First-principles data

Crystal & System & Functional & Remark & Difference of the Hf 4f binding energy from that of gaseous HfF4 (the solid's counted from the Fermi level, and the gas's from the vacuum level) [eV] \\
\hline
monoclinic-phase HfO2(010) capacitor with W(110) electrodes and 5.6 excess O atoms per nm² & Hf atom (bonded to 6 O at 2.06 to 2.25 Å and 1 H at 2.15 Å; bonded to the added H; 2.7 Å into the monoclinic HfO2(010) from the electrode's outer plane) at interstitial H (1.3 Å outside the electrode's outer plane) in a stack & r2SCAN ΔSCF & atoms' shifts narrowly missed their lab check; one small model of the interface; a final state screened by an electron from the metal, up to 1 eV under the poorly screened one; the oxide's binding energies are probably too high & -8.92 \\